Simulation summary

formula  symmetry  case  method  remark  result  observed
LiBaIrH6  R3m  -  r2SCAN meta-GGA  -  enthalpy of formation -0.60 eV per atom  -
Bi(HF2)3  Pm-3  -  an optimally tuned hybrid (PBE-based, with a spin-orbit correction)  -  calculated Eg,dir − Eg,fund (OT hybrid functional) 0.18 eV  -
ordered Cs0.25Li0.75Cl  I-4m2  -  r2SCAN meta-GGA  -  enthalpy of formation -2.10 eV per atom  -
SnO  P21/c  -  optB86b-vdW  -  net magnetic moment μ 0.00 Bohr magnetons per atom  -
PbGeTe2  R-3m  -  r2SCAN+rVV10  -  average volume per atom 30.2 Å³ per atom  -
VO2F  Cc  -  DFT-LDA  -  enthalpy of formation -2.70 eV per atom  -
Sr2H2(BH4)I  Pmm2  -  r2SCAN meta-GGA  -  enthalpy of formation -0.74 eV per atom  -
Na2MgCdF6  R3  -  r2SCAN meta-GGA  -  density 3.83 g cm⁻³; atomization energy per atom 4.09 eV per atom  -
SrCd2Al2  I4/mmm  -  r2SCAN+rVV10  -  average volume per atom 23.6 Å³ per atom  -
LaSn2  Cmmm  -  phonons alone in r2SCAN, at 300 K  -  electron λ_mfp (300 K, r2SCAN) 5.5 nm  -
ordered Sn0.5Ge0.5S  R3m  -  r2SCAN meta-GGA  -  average volume per atom 27.5 Å³ per atom  -
SrPtAl2Si  I4mm  -  r2SCAN meta-GGA  -  average volume per atom 19.6 Å³ per atom  -
TlHgTaF6  F-43m  -  HSE06 hybrid DFT  -  calculated lowest direct bandgap 4.49 eV  -
BaAl2Si2O8  P321  temperature: 300  Boltzmann equation in PET-MAD, on a structure that the potential relaxed and DFT didn't  -  orientationally averaged κph at T = 300 K from the BTE with MLIP force constants 4.71 W m-1 K-1; phonon thermal conductivity in the direction of highest conductivity at 300 K from Boltzmann transport calculations with an ML potential 5.77 W m-1 K-1; smallest principal value of the MLIP-based BTE lattice thermal conductivity tensor at 300 K 2.59 W m-1 K-1; κL,max/κL,min at 300 K (MLIP, BTE) 2.22; MLIP-BTE average κ_lat at 300 K with no isotope scattering 4.72 W m-1 K-1; MLIP-predicted mean relative line width of the phonon modes at 300 K from the Peierls-Boltzmann equation 2.0 %  BaAl2Si2O8 (celsian, C2/c): thermal conductivity = 1.42 W/(m K) (bulk average, natural mineral, from water-saturated powder, needle probe)
Zn(SCN)2  Fdd2  -  r2SCAN meta-GGA  without LO-TO splitting  ω_max(Γ) 2211 cm-1  -
BCN  P3m1  -  r2SCAN meta-GGA  -  density 3.49 g cm⁻³; E_compound − E_competing phases 216 meV/atom; atomization energy per atom 6.90 eV per atom  BCN (hexagonal): density = 2.237 g/cm³ (powder, X-ray density, sample 2 of 3, X-ray diffraction)